Calculated properties

Q: What does DD-RSH-CAM give for Sb substituting for Pb in Pb2ZrTiO6 (lead zirconate titanate 50/50) (R3m) (substitutional site 3a, coordination number 9 with O ligands, mean bond length at the site 2.77 Å) (remark: this charge state isn't settled)?
A: The closest antimony–oxygen distance, charge state +3 is 1.93 Å, the distance of the Sb atom from the lattice site, charge +3 is 0.64 Å, the closest antimony–oxygen distance, charge state +1 is 1.99 Å, the distance of the Sb atom from the lattice site, charge +1 is 0.38 Å, the closest antimony–oxygen distance, charge state 0 is 1.99 Å and the distance of the Sb atom from the lattice site, charge 0 is 0.35 Å.